First-principles data

Task: estimate the r²SCAN+rVV10 result for an isolated slab with 8 metal-atom layers built from bulk ferroelectric Pca21 HfO2 in the (110) orientation (bulk P along [001], NH-substituted surfaces (3 O replaced per 36 Å² on each)) (remark: not checked against measurements; sensitive to the arrangement of H; the k-mesh can miss a band edge).
Answer: E_vac − E_VBM averaged over both surfaces 5.31 eV, electron affinity referenced to the mean vacuum level of the two surfaces 1.58 eV and calculated E_gap (counting any surface states) 3.74 eV

Q: What does LAK on r²SCAN geometries give for a Ga atom (bonded to 4 O; 2.92 Å from the defect) at interstitial H (charge -1; as H on metal; nearest metals Ga at 1.5 Å, Zn at 2.3 Å, Ga at 2.5 Å, Ga at 2.9 Å and Zn at 3.0 Å) in InGaZnO4 in the amorphous state (remark: such values missed their lab check; a learned potential made the glass; the structure isn't a minimum in HSE06; usually not the lowest form at this charge)?
A: The ⁷¹Ga quadrupolar coupling constant C_Q is -14.2 MHz.

Task: estimate the ωB97M-V//r²SCAN+rVV10 result for atomic H adsorbed on amorphous Si3N4 with 4.3 F and 4.3 NH per nm² (surface coverage 0.86 /nm²) (remark: not checked against measurements; one small patch, and a learned potential made the glass; the surface is metastable, as it has a lower form).
Answer: E_ad (negative values indicate attraction to the surface) -0.46 eV and adsorption energy with respect to 1/2 H2(g) 1.90 eV

Q: What does one-shot HSE06 on r²SCAN+rVV10 orbitals and geometries give for a substrate-free ultrathin film of anatase-type TiO2 (parent space group I41/amd, (101) orientation, 4 cation layers) (2×1 in-plane cell, uptake of 4 HF per face per 39 Å²) (remark: not checked against measurements; some molecules are loosely bound and turn easily; sensitive to the arrangement of H; one-shot gaps come out too wide in this compound; the k-mesh can miss a band edge)?
A: The electron affinity (EA) at the higher-vacuum-level face is 5.22 eV, the electron affinity of the surface with the lower vacuum level is 4.76 eV and the calculated E_gap (counting any surface states) is 4.32 eV.

Task: estimate the rev-vdW-DF2//r²SCAN+rVV10 result for the reaction O-H* + SiH3(NiPr2) → O-SiH3* + HNiPr2 (first ligand exchange) on Si(100)-(2×1) fully terminated by H–Si–Si–OH dimers, all oriented the same way along the row (1.18 nm² surface cell) (remark: r2SCAN+rVV10 missed its lab check on barriers).
Answer: energy barrier relative to the adsorbed reactants 0.32 eV, ΔE_TS (vs. separated reactants) -0.40 eV, transition-state energy relative to the adsorbed products 0.67 eV and overall ΔE‡ including the desorption step (greatest rise from any state to any that follows it) 0.36 eV

Q: What does HSE06 give for a nitrogen substitutional on oxygen in quartz (SiO2) (space group P3221) (remark: not checked against measurements)?
A: The PL band width W(300 K) for electron capture by the 0 state is 0.91 eV.

Task: estimate the r²SCAN result for an O atom (bonded to 1 Ga and 2 Zn; 3.59 Å from the defect) at interstitial H (charge +1; as a hydroxyl; nearest metals Zn at 2.4 Å, Ga at 2.6 Å, Ga at 2.6 Å, Zn at 2.8 Å and Zn at 2.8 Å) in amorphous Ga-Zn oxide (Ga:Zn = 5:1) (remark: such values missed their lab check; a learned potential made the glass).
Answer: nuclear quadrupole coupling constant C_Q of ¹⁷O 6.28 MHz and quadrupolar asymmetry parameter η_Q 0.02

Q: What does r²SCAN give for an O vacancy in the near-interface region of crystalline monoclinic HfO2(001) on amorphous SiO2 (0.5 Å into the monoclinic HfO2 from interface 2, at a site bonded to 2 Hf + 1 Si) (remark: one site in one model; one charge is only metastable; the same calculation in HSE06 missed its lab check)?
A: The E_t − E_V (-1/-2, m-HfO2) is 4.96 eV.

Task: estimate the DD-PBE0 result for one added water molecule (whole or as two hydroxyls) in amorphous In-Ga oxide (In:Ga = 1:1) (mean over sites next to voids) (remark: a learned potential made the glass; not checked against measurements, and a related check on crystals missed).
Answer: energy difference ΔE (two hydroxyls minus intact molecule) -0.36 eV

Task: estimate the RPBE//rev-vdW-DF2 result for CH3C(CH3)NH* dissociation to CH3C(CH3)N* + H* at the (321) surface of molybdenum.
Answer: forward barrier E_a,fwd, referenced to the adsorbed reactant 1.10 eV and energy of the activated complex relative to the reactant in the gas phase -0.32 eV

Task: estimate the r²SCAN on r²SCAN+rVV10 geometries result for a surface Rh atom (bonded to 9 Rh, and to Cl of the adsorbate; level with the adsorbate-free surface's top heavy atom; one of 6 alike) beside reacted InCl3 (split into ClIn (on Rh) and 2 × Cl (on Rh)) on Rh(111) (clean surface) (at a coverage of 1.01/nm²) (remark: other products may be lower).
Answer: atoms-in-molecules (AIM) charge on Rh in the ground state 0.07 e, final-state partial charge on Rh from Bader analysis, including the charge of the core hole -0.05 e and range of initial-state Rh 3d5/2 core-level shifts among like atoms (max − min) 0.10 eV

Task: estimate the CCSD(T)//PBE0-D3(BJ) result for the gas-phase reaction RhCp(CO)(N2) → RhCp(CO) + N2 (remark: not checked against measurements; a ground state's spin is unsure).
Answer: bond strength as the dissociation enthalpy at T = 298 K 106.0 kJ mol⁻¹

Q: What does r²SCAN+rVV10 give for the reaction O-H* + Si(nBu)(OH)3 → O-Si(nBu)(OH)2* + H2O (Si(nBu)(OH)3 = butyltrihydroxysilane) on amorphous Al2O3 with 7.2 OH per nm² (1.11 nm² cell) (remark: one patch of a glass that a learned potential made; the saddle covers only part of the step; the slab has a lower form)?
A: The partial charge of the reacting H atom at the transition state from Bader analysis is 0.64 e and the partial charge of the reacting Si atom at the transition state from Bader analysis is 3.22 e.

Task: estimate the r²SCAN result for a Ga atom (bonded to 4 O; 3.72 Å from the defect) at interstitial H (charge +1; as a hydroxyl; nearest metals Zn at 2.3 Å, Zn at 2.4 Å, In at 2.7 Å, In at 2.8 Å and Ga at 2.9 Å) in amorphous In-Ga-Zn-O (In:Ga:Zn = 4:2:3) (remark: not checked against measurements; a learned potential made the glass; the structure isn't a minimum in HSE06; includes a lasting rearrangement of the glass; without the cell's charged background, about 0.2 eV higher per unit of positive charge; with the core hole its sign may differ).
Answer: initial-state Ga 1s core-level binding energy shift relative to the Ga average in the defect-free film -0.39 eV and ΔE_B(Ga 1s, initial state) with respect to the same site in the defect-free cell -0.05 eV

Task: estimate the HSE06 on r²SCAN geometries result for a Zn atom (bonded to 4 O; 2.52 Å from the defect) at an O vacancy (charge +2; the missing O was bonded to 2 In and 2 Zn; nearest metals Zn at 2.3 Å, In at 2.4 Å, Zn at 2.5 Å, In at 2.6 Å and Zn at 3.0 Å) in amorphous In-Ga-Zn oxide (In:Ga:Zn = 5:1:6) (remark: such values missed their lab check; a learned potential made the glass).
Answer: nuclear quadrupole coupling constant C_Q of ⁶⁷Zn 27.8 MHz

Task: estimate the r²SCAN molecular dynamics result for one impact of a neutral 4 eV Xe atom on bare (111) face of Pt (incident angle 45° (0° = normal), undeflected path 0.88 Å from one Pt and 1.29 Å from a second, both in the top layer, sample at 0 K, depths referenced to the topmost host atom, negative outward) (remark: one trajectory, not a mean).
Answer: depth z of the projectile 1.3 fs into the simulation -4.24 angstrom, depth z of the projectile 27.2 fs into the simulation -3.79 angstrom, depth z of the projectile 53.6 fs into the simulation -3.33 angstrom, depth z of the projectile 80.2 fs into the simulation -2.86 angstrom, depth z of the projectile 107.6 fs into the simulation -2.42 angstrom and depth z of the projectile 137.2 fs into the simulation -2.06 angstrom